DFT results

Calculations on orthorhombic LaAg in Cmcm, no. 63 with r²SCAN yield an avg. Bader vol. (La) of 27.1 Å^3 and an avg. Bader vol. (Ag) of 30.3 Å^3.
With r²SCAN, we obtain for Ba4Nb2O9 in P63/m an avg. Bader vol. (Ba) of 25.4 Å^3, an avg. Bader vol. (Nb) of 9.3 Å^3 and an avg. Bader vol. (O) of 16.2 Å^3.
With r2SCAN+rVV10, we obtain for monoclinic C12H10Br2 in C2/c, no. 15 an avg. Bader vol. (C) of 10.0 Å^3, an avg. Bader vol. (H) of 6.3 Å^3 and an avg. Bader vol. (Br) of 33.3 Å^3.
Calculations on tetragonal Hf2FeRh in P4/mmm, no. 123 with r²SCAN yield an avg. Bader vol. (Hf) of 13.8 Å^3, an avg. Bader vol. (Fe) of 17.1 Å^3 and an avg. Bader vol. (Rh) of 21.5 Å^3.